Calculated properties

With PBE0-D3(BJ) on r²SCAN+rVV10 geometries, we obtain for the reaction Ta-O + NH3 → Ta-NH2 + H-O of one molecule with one Ta-O bond in Ta₂O₅ glass (mean from a sample of 3 typical bonds) (remark: barely checked against measurements; a learned potential made the glass; probably about 0.2 eV too low, to judge by coupled cluster on molecules; the search is unsure in glasses with a metal; at some sites the attacked bond doesn't fully break; at some sites a higher saddle may lie on the way) a transition-state energy (relative to the free gas and the empty glass) of 1.64 eV. With optB88-vdW//r²SCAN+rVV10, we obtain for the reaction [C2H6N]* + Ru(chd)(CO)3 → [C2H6N]Ru(chd)(CO)2* + CO (Ru(chd)(CO)3 = tricarbonyl(1,3-cyclohexadiene)ruthenium) at a full inhibitor layer of bis(dimethylamino)dimethylsilane (bound by SiMe2(NMe2)2 → SiC4H12N* + C2H6N*; 1.1 per nm²) on bare TiN(100) slab (1.78 nm² surface unit cell) (remark: not checked against measurements; a spectator ligand has slipped on or left its metal; from a constrained structure, not a true saddle; its electronic state is in doubt; the true top may be higher) a transition-state energy (relative to the separated reactants) of 1.34 eV and an activation barrier (from the adsorbed state) of 2.16 eV.